At the DFT-r2SCAN level, Ba₂BiTaO₆ (No. 148) ((10-10)-plane biaxial strain: -1%) shows a total energy per atom referenced to zero strain of 1.347 meV/atom and a mean in-plane stress σ∥ (positive = tensile) of -1.714 GPa. At the DFT-PBEsol level, Sr2ZnO3 (Pnma) (-1% biaxial strain in the (100) plane) shows a total energy per atom referenced to zero strain of 1.418 meV/atom and a mean in-plane stress σ∥ (positive = tensile) of -1.600 GPa. At the DFT-r2SCAN level, ordered Rb₂S₀.₅Se₀.₅ (No. 123) (+1% (001) biaxial strain, out-of-plane dimension fixed) shows a total energy per atom referenced to zero strain of 0.962 meV/atom and a mean in-plane stress σ∥ (positive = tensile) of 0.366 GPa. According to DFT-r2SCAN, SnSi₂Ge₃ (No. 119) (-2% strain applied along the [001] axis) has a total energy per atom referenced to zero strain of 3.014 meV/atom and a σ (uniaxial, tension positive) of -1.960 GPa. According to MACE-MPA-0 (machine-learned potential), L12 ZrPt₃ (No. 221) ((001)-plane biaxial strain: -0.75%) has a total energy per atom referenced to zero strain of 2.006 meV/atom and a mean in-plane stress σ∥ (positive = tensile) of -2.623 GPa. According to BEEF-vdW, Cd₃Zn₂S₄Se (No. 160) (under uniaxial strain of -1.5% in the [11-20] direction, other dimensions fixed) has a total energy per atom referenced to zero strain of 1.782 meV/atom and a σ (uniaxial, tension positive) of -1.222 GPa. According to DFT-r2SCAN, AlPbO₃ (No. 162) (-1% strain applied along the [11-20] axis) has a total energy per atom referenced to zero strain of 0.820 meV/atom and a σ (uniaxial, tension positive) of -1.750 GPa. According to DFT (LDA), PtNi5 (P-6m2) (+1.5% biaxial strain in the (0001) plane) (remark: doubtful) has a total energy per atom referenced to zero strain of 5.862 meV/atom. According to r2SCAN+D3(BJ)+SOC, CdHgZn₂Se₄ (No. 156) (sheared by +4.5% between the [11-20] and [1-100] axes) has a total energy per atom referenced to zero strain of 2.910 meV/atom and a shearing stress of 0.817 GPa. According to DFT-r2SCAN, Zn₆TiO₈ (No. 225) (+1.5% strain applied along the [111] axis) has a total energy per atom referenced to zero strain of 1.428 meV/atom and a σ (uniaxial, tension positive) of 2.956 GPa. According to N12, CdSnPAs (No. 24) (+2% (100) biaxial strain, out-of-plane dimension fixed) has a total energy per atom referenced to zero strain of 7.578 meV/atom and a mean in-plane stress σ∥ (positive = tensile) of 2.364 GPa. According to DFT-PBEsol, Cd₂HgZnTe₄ (No. 156) (sheared by +6.75% between the [0001] and [11-20] axes) has a total energy per atom referenced to zero strain of 5.841 meV/atom and a shearing stress of 0.845 GPa. According to PET-OMAD-S (machine-learned potential), Si₃CSn₂ (No. 44) ((100)-plane biaxial strain: +1.5%) has a total energy per atom referenced to zero strain of 3.828 meV/atom and a mean in-plane stress σ∥ (positive = tensile) of 1.938 GPa. At the DFT-r2SCAN level, CuHg2BS4 (I-4) (+0.75% uniaxial strain along [100]) shows a total energy per atom referenced to zero strain of 0.197 meV/atom and a σ (uniaxial, tension positive) of 0.441 GPa. At the BEEF-vdW level, Mg₂Cd₂STe₃ (No. 8) ((001)-plane biaxial strain: -1.2%) shows a total energy per atom referenced to zero strain of 1.656 meV/atom and a mean in-plane stress σ∥ (positive = tensile) of -0.590 GPa. At the optPBE-vdW level, TiTeSe₂S₂ (No. 2) ((100)-plane biaxial strain: +3.6%) shows a total energy per atom referenced to zero strain of 11.79 meV/atom and a mean in-plane stress σ∥ (positive = tensile) of 2.043 GPa. According to SOGGA, stannite Cu₂HgSnTe₄ ((001)-plane biaxial strain: +2.25%) has a total energy per atom referenced to zero strain of 4.626 meV/atom and a mean in-plane stress σ∥ (positive = tensile) of 1.151 GPa. At the MACE-MPA-0 (machine-learned potential) level, InBiTa₂O₈ (No. 2) ((001)-plane biaxial strain: +1.6%) shows a total energy per atom referenced to zero strain of 3.985 meV/atom and a mean in-plane stress σ∥ (positive = tensile) of 2.904 GPa. At the DFT-r2SCAN level, CsTlIn₂I₄ (No. 10) (under uniaxial strain of +1% in the [010] direction, other dimensions fixed) shows a total energy per atom referenced to zero strain of 0.296 meV/atom and a σ (uniaxial, tension positive) of 0.201 GPa. According to MACE-MPA-0 (machine-learned potential), CsCoS2 (Immm) (-1.2% uniaxial strain along [001]) (remark: doubtful: it relaxed to a cell whose proportions differ from the given one's by over 8%) has a total energy per atom referenced to zero strain of 0.166 meV/atom and a σ (uniaxial, tension positive) of -0.150 GPa. According to DFT-PBEsol, AgAu₂TeSe₃I (No. 8) (+1.5% strain applied along the [001] axis) has a total energy per atom referenced to zero strain of 0.111 meV/atom and a σ (uniaxial, tension positive) of 0.091 GPa. According to DFT-PBEsol, rock-salt ZnO (No. 225) (-0.75% strain applied along the [001] axis) has a total energy per atom referenced to zero strain of 0.332 meV/atom and a σ (uniaxial, tension positive) of -1.134 GPa. At the SevenNet-0+D3(BJ) (machine-learned potential) level, ScSb₂Se₂S₂Br (No. 12) (-2% strain applied along the [010] axis) shows a total energy per atom referenced to zero strain of 1.749 meV/atom and a σ (uniaxial, tension positive) of -1.184 GPa. At the DFT-PBEsol level, HfZr₂TiO₈ (No. 6) ((001)-plane biaxial strain: +3%) shows a total energy per atom referenced to zero strain of 10.54 meV/atom and a mean in-plane stress σ∥ (positive = tensile) of 2.865 GPa.